{"compound": "InScGe2O7", "space_group": "C2", "system": "on the lattice of YScGe2O7", "method": "revTPSS", "effective mass of electrons [mₑ]": 0.35}
{"compound": "Ga₂B₂P₃Sb", "space_group": "R3m, no. 160", "method": "r²SCAN", "effective mass of electrons [mₑ]": 0.23}
{"compound": "Pb₄H₈N₂S₂", "space_group": "C2/c, no. 15", "method": "r²SCAN+rVV10+SOC", "remark": "doubtful", "effective mass of electrons [mₑ]": 0.65}
{"compound": "InAlP₂", "space_group": "P3m1, no. 156", "method": "PBEsol", "effective mass of electrons [mₑ]": 0.35}
{"compound": "Rb₃Na₃Cd₆AsP₅", "space_group": "P31m, no. 157", "method": "MS0", "effective mass of electrons [mₑ]": 0.06}
{"compound": "Ga2AlPSe3", "space_group": "Cm", "method": "SCAN+rVV10", "effective mass of electrons [mₑ]": 0.15}
{"compound": "C₃H₁₂InN", "space_group": "R3m, no. 160", "method": "PBEsol", "effective mass of electrons [mₑ]": 1.74}
{"compound": "NaYbSe₂", "space_group": "P6₃/mmc, no. 194", "method": "HSE06", "effective mass of electrons [mₑ]": 0.50}
{"compound": "strontium nitride hydride (Sr₂NH)", "space_group": "Fd3̄m, no. 227", "system": "on the lattice of Sr2NF", "method": "vdW-DF-cx", "effective mass of electrons [mₑ]": 0.62}
{"compound": "C10H12N2O8S2", "space_group": "P-1", "method": "rVV10", "remark": "doubtful", "effective mass of electrons [mₑ]": 5.07}
{"compound": "LuScCu₂O₂Se₂", "space_group": "P4mm, no. 99", "system": "-1.5% uniaxial strain along [110]", "method": "r²SCAN", "effective mass of electrons [mₑ]": 1.36}
{"compound": "LaY₂Sc₃O₉", "space_group": "Cm, no. 8", "system": "on the lattice of LaY2Lu3O9", "method": "mBJ", "effective mass of electrons [mₑ]": 1.99}
{"compound": "Bi₂Sb₂STe₅", "space_group": "R3m, no. 160", "method": "LDA", "effective mass of electrons [mₑ]": 0.19}
{"compound": "α-bismuth iron oxide", "system": "+6.75% shear strain between [1-100] and [0001]", "method": "r²SCAN", "remark": "doubtful", "effective mass of electrons [mₑ]": 4.54}
{"compound": "C₆H₉InF₃NO", "space_group": "P2₁/c, no. 14", "method": "r²SCAN+D3(BJ)", "remark": "doubtful: two programs disagree under rVV10", "effective mass of electrons [mₑ]": 6.25}
{"compound": "LiAlO2", "space_group": "P63/mmc", "method": "HSE06", "effective mass of electrons [mₑ]": 0.50}